Simulation summary

Within r²SCAN, the (100) face of orthorhombic HfCoP in Pnma (P termination above Co) is found to have a half the trace of the surface stress tensor (tensile positive) of 1.4 N/m. The (011) face of orthorhombic Y$_2$Rh$_2$In in Immm (Y termination above Rh) was studied in r²SCAN, where its half the trace of the surface stress tensor (tensile positive) equals 0.9 N/m. Within r2SCAN+U+rVV10, the (11$\bar{2}$1) face of CdI2-type TiCl$_2$ in P$\bar{3}$m1 (a half layer of Cl termination above a half layer of Ti, a half layer of Cl and Cl) is found to have a half the trace of the surface stress tensor (tensile positive) of 0.0 N/m. Within r2SCAN+rVV10, the (0001) surface of BaCaAg2Sb2 in P-3m1 (ending in half a plane of Ca over Ag) is found to have a half the trace of the surface stress tensor (tensile positive) of -0.3 N/m. Within r²SCAN, the (111) face of B2 ScAg in Pm$\bar{3}$m (a half layer of Ag termination above Sc) is found to have a half the trace of the surface stress tensor (tensile positive) of 1.3 N/m. Within r²SCAN, the (211) face of A15 Zr$_3$Sn (Zr termination above ZrSn) is found to have a half the trace of the surface stress tensor (tensile positive) of 1.8 N/m. Within r²SCAN, the (112) face of orthorhombic CaNiIn$_4$ in Cmcm (In termination above Ni) is found to have a half the trace of the surface stress tensor (tensile positive) of 1.0 N/m. Within r²SCAN, the (010) face of monoclinic Zr$_2$CO in C2/c (O (out of Zr$_2$CO) termination above Zr$_2$C (out of Zr$_2$CO) and Zr$_2$CO) is found to have a half the trace of the surface stress tensor (tensile positive) of 1.5 N/m.